{"formula": "SiMe3(OMe) adsorbed on dried amorphous SiO2, with strained, exposed Si and 1.4 free OH per nm²", "case": "coverage 0.69 per nm², intact", "xc": "RPBE-D3//r2SCAN+rVV10", "remark": "the same calculation in r2SCAN+rVV10 missed its lab check; one small patch, and a learned potential made the glass; the surface is metastable, as it has a lower form", "electronic adsorption energy ΔE_ads, exothermic negative [eV]": -1.27}
{"formula": "bare anatase TiO2(101)", "case": "ordered monolayer of the alcohol C4H10O (R-OH → RO* + H*, R = butyl, H* on a surface anion), 3.45 molecules per nm², 2 per cell", "xc": "BEEF-vdW on rev-vdW-DF2 geometries", "remark": "this kind of calculation missed its lab check; such changes were mostly too negative; protons moved, so the layer isn't quite the equation's product", "WF shift vs. uncoated substrate (flat-band vacuum-level step) [eV]": -1.72}
{"formula": "Al at a Σ = 5 (001) twist boundary in bcc Mo", "case": "one solute per 0.99 nm² of boundary area", "xc": "DFT-r2SCAN", "remark": "not checked against measurements", "E(solute at its as-cleaved free-surface site) − E(solute on a substitutional site in bulk Mo) [eV]": -1.06}
{"formula": "gas-phase dissociative electron attachment e⁻ + Ta(NEt2) → Ta + NEt2⁻", "xc": "B2GP-PLYP-D3(BJ)//ωB97X-D3(BJ)", "remark": "not checked against measurements; spin-contaminated; an atom's spin-orbit lowering may be too small", "thermochemical reaction threshold ΔE(0 K) [eV]": 2.92}
{"formula": "an O vacancy with added N near the interface of amorphous Al2O3 on bixbyite In2O3(001)", "case": "5.2 Å into the amorphous Al2O3 from interface 1", "xc": "DFT-HSE06", "remark": "one site in one model", "integrated spin density in charge state +2 [μ_B]": 1, "shortest bond length of the N atom, to O, charge state +2 [Å]": 1.382, "IAO charge on the nitrogen atom (q = +2) [e]": -0.29, "highest Hirshfeld atomic spin density, on N, q = +2 [μ_B]": 0.72}
{"formula": "α-Al2O3", "sg": "R-3c", "case": "interstitial Ge, in the lowest form on its migration path", "xc": "DFT-HSE06", "remark": "a rival form or path lies close; not checked against measurements", "defect relaxation volume in charge state +4 at EF = E_VBM [Å^3]": 17.4, "relaxation volume of the defect with charge +4, electron chemical potential at the CBM [Å^3]": 50.2}
{"formula": "In-Ga-Zn oxide (amorphous, 2:1:1 metal atomic ratio)", "case": "hydroxyl's O at interstitial H (charge +1)", "xc": "LAK ΔSCF on r2SCAN geometries", "remark": "a learned potential made the glass; without the cell's charged background, about 0.2 eV higher per unit of positive charge; some sites aren't minima in HSE06; some sites include a lasting rearrangement of the glass", "average O 1s binding energy shift of 27 sites with respect to the O average in the defect-free film [eV]": 1.76, "shift in O 1s core-electron binding energy (ΔCEBE) from the O average of the film without defects, minimum of 27 sites [eV]": 1.10, "highest of 27 site-resolved oxygen 1s binding-energy shifts, with the oxygen mean in the defect-free film taken as zero [eV]": 2.44, "mean O 1s binding-energy shift of the 6 sites coordinated by 2 In and 1 Zn, referenced to the mean for O in the defect-free film [eV]": 1.67, "ΔEB(O 1s) relative to the O average in the defect-free film (mean of the 7 sites coordinated to 3 In) [eV]": 1.99, "O 1s XPS binding-energy shift from the element's average in the defect-free film (mean over the 4 sites with a bonding environment of 1 In, 1 Ga and 1 Zn) [eV]": 1.60}
{"formula": "diamond (carbon)", "case": "substitutional In (In_C)", "xc": "r2SCAN with HSE06 band edges", "remark": "not converged with the cell's size; this method missed its lab check on levels", "zero-phonon line for electron capture in charge state 0 [eV]": 3.46, "structural relaxation energy after a defect of charge 0 captures an electron [eV]": 0.16, "⟨ħω⟩ (e⁻ capture, initial q = 0) [meV]": 137, "lower limit on the Huang–Rhys factor for electron capture by a center of charge 0": 1.2, "classical electron capture barrier ΔEb (initial charge 0) [eV]": 17.15, "full width at half maximum of the emission band at 300 K for electron capture at charge 0 [eV]": 0.35}
{"formula": "the reaction Ru(C2H5)(Cp)* → Ru(Cp)* + C2H5* on Ru(10-11)", "xc": "rev-vdW-DF2", "remark": "this method puts whole depositions too far uphill", "reaction energy with each species adsorbed separately [eV]": -0.45}
{"formula": "H + Ne system (two neutral atoms in free space)", "case": "lowest electronic state found, relative to the separated-atom limit", "xc": "scalar-relativistic ωB97M-V", "remark": "not checked against measurements", "pair potential V(r) at r = 2 Å [eV]": 0.208, "pair potential V(r) at r = 2.2 Å [eV]": 0.120, "pair potential V(r) at r = 2.4 Å [eV]": 0.068}
{"formula": "Ni2HfGa", "sg": "#225", "case": "r2SCAN-relaxed structure", "xc": "r2SCAN + SOC", "specific Sharvin conductance, (001) plane [×10¹⁵ S/m²]": 0.636, "specific Sharvin conductance, (110) plane [×10¹⁵ S/m²]": 0.702, "specific Sharvin conductance, (111) plane [×10¹⁵ S/m²]": 0.747}
{"formula": "reaction C2H4* → 2 CH2* on Si-terminated C49-TiSi2(021) (axes a < c < b)", "xc": "harmonic transition-state theory on r2SCAN+rVV10//rev-vdW-DF2", "remark": "the same calculation in rev-vdW-DF2 missed its lab check on barriers", "log10 kf(200 °C) in s⁻¹": 4.6, "log10 kf(300 °C) in s⁻¹": 6.0, "log10 kf(400 °C) in s⁻¹": 7.1, "log10 kb (s⁻¹ per site, unit coverages) at 300 °C": 5.0, "log10 γ at 300 °C, γ = reaction probability per gas-surface collision": 0.0}
{"formula": "LaCu2", "sg": "P6/mmm", "xc": "DFT-PBEsol", "remark": "not checked against measurements", "squared Drude plasma frequency (ħω_p)² along a [eV²]": 31.8, "squared Drude plasma frequency (ħω_p)² along c [eV²]": 18.6}
{"formula": "cyclo[C(CH2CH3)(SiI3)CHCHCHCH](ad) → C2H5C5H4(ad) + SiI3(ad) on NiSi2(111) (Si-terminated)", "xc": "harmonic transition-state theory on RPBE//rev-vdW-DF2", "remark": "the reactant is unbound in this method, so this means little", "log10 kf(200 °C) in s⁻¹": 6.0, "log10 kf(300 °C) in s⁻¹": 7.4, "log10 kf(400 °C) in s⁻¹": 8.4}
{"formula": "gas-phase reaction Al(N(CH3)2)(C2H5)2 → Al(N(CH3)2)(C2H5)(CH2) + CH3", "xc": "ωB97M(2)//PBE0-D3(BJ)", "remark": "not checked against measurements", "heat of reaction, ΔH, at 298 K [kJ/mol]": 347.0}
{"formula": "tantalum monocarbide", "sg": "#225", "case": "randomly placed B atoms on C sites, 2.9 defects per 100 lattice sites, i.e. 6% of the C sublattice", "xc": "r2SCAN on PBEsol geometries", "N(EF) [states/(eV atom)]": 0.29}
{"formula": "ruthenium monoaluminide", "sg": "#221", "case": "B trapped at a vacancy of Ru, B coordination: 7 Ru + 1 Al, one Al atom shifted from Al site to Ru site", "xc": "DFT-r2SCAN", "q_Bader(B) [e]": -0.21, "QTAIM atomic basin volume of B [Å^3]": 8.8}
{"formula": "gaseous VCl3(OEt)", "case": "name: trichloro(ethoxo)vanadium", "xc": "ωB97M-V//ωB97X-D3(BJ)", "change in cation energy upon geometry optimization from the neutral structure [eV]": -0.46, "negative-ion energy change on relaxing from the neutral's geometry [eV]": -0.62}
{"formula": "ligand exchange [NbO(OH)3(H2O)2] + C2H5NO2 → [NbO(C2H4NO2)(OH)2(H2O)] + 2 H2O in water", "case": "ligand, in any protonation state: glycinate", "xc": "r2SCAN-D4/SMD//B3LYP-D4 with 12 explicit outer waters", "remark": "not checked against measurements, and ωB97M-V/SMD's mean absolute error on binding constants is 1.8 log units", "log Keq at 25 °C": -0.4}
{"formula": "a free-standing (101) film of 5 cation layers cut from tetragonal (P42/nmc) Hf0.5Zr0.5O2", "case": "indexed on a 3.6 × 3.6 × 5.2 Å cell, Hf and Zr in alternate planes, 1×2 cell, bare", "xc": "PBEsol on r2SCAN+rVV10 geometries", "remark": "not checked against measurements", "specific surface energy (mean of both faces) [J m⁻²]": 1.2, "energy above the bulk monoclinic (P21/c) polymorph [meV per cation]": 441.6, "total energy of the corresponding bulk phase relative to the bulk m-phase (P21/c) [meV per cation]": 106.6, "vacuum-level difference ΔE_vac between the two sides (absolute value) [eV]": 0.03}
{"formula": "cation-codoped polar orthorhombic ZrO2 containing Gd (3.12% of cation sites) and Nb (3.12% of cation sites)", "case": "cell and ions relaxed to zero stress, single Zr30GdNbO64 SQS cell, single-domain state, 1 along the long axis, 3 along P measured from the fluorite phase", "xc": "DFT (LDA)", "remark": "not checked against measurements", "piezo coefficient d33 [pm/V]": -3.7, "piezo coefficient d31 [pm/V]": -1.0, "piezo coefficient d32 [pm/V]": -2.8, "piezo coefficient d15 [pm/V]": -2.1, "piezo coefficient d24 [pm/V]": 9.5, "effective piezoelectric coefficient d33,f of a clamped film along c [pm/V]": -5.04}
{"formula": "zinc-blende Si0.5Ge0.5", "sg": "#216", "case": "interstitial vanadium atom, ordered alloy, total magnetic moment 2 μB for q = +1 and 1 μB for q = 0, metastable configuration for q = +1", "xc": "DD-r2SCAN", "remark": "the spin is unsure; such values missed their lab check", "relaxation energy in charge state +1, from the equilibrium geometry of charge state 0 [eV]": 0.10, "Huang–Rhys factor S for relaxation in charge state +1 from the geometry of charge state 0": 5.6, "effective mode energy in charge state +1, one-dimensional +1/0 configuration coordinate [meV]": 17, "relaxation energy in charge state 0, from the equilibrium geometry of charge state +1 [eV]": 0.10, "Huang–Rhys factor S for relaxation in charge state 0 from the geometry of charge state +1": 5.2, "effective mode energy in charge state 0, one-dimensional +1/0 configuration coordinate [meV]": 19}
{"formula": "surface reaction CH2CH_ads → CH2_ads + CH_ads on Al3Ti(110), Al termination", "xc": "rev-vdW-DF2", "remark": "not checked against measurements", "reaction energy with each species adsorbed separately [eV]": -0.12}
{"formula": "amorphous In-Zn oxide (In:Zn = 1:2)", "case": "Zn atom (neighbours O at 1.90, 1.93, 1.99 and 2.14 Å; H at 1.70 Å; nearest metal Zn at 3.02 Å; 1.7 Å from the defect) at interstitial H (charge 0; as H on metal; nearest metals Zn at 1.7 Å, In at 2.0 Å, Zn at 2.3 Å, In at 2.8 Å and In at 2.9 Å)", "xc": "HSE06 on r2SCAN geometries", "remark": "a learned potential made the glass; the structure isn't a minimum in HSE06; the isotropic part lacks core polarization; this form is never the stable one in HSE06", "⁶⁷Zn isotropic hf coupling [MHz]": -56.7, "smallest-magnitude ⁶⁷Zn A-tensor principal component [MHz]": -40.7, "principal value of A(⁶⁷Zn) with the second-largest magnitude [MHz]": -57.3, "largest-magnitude principal value of the ⁶⁷Zn hyperfine tensor [MHz]": -72.0}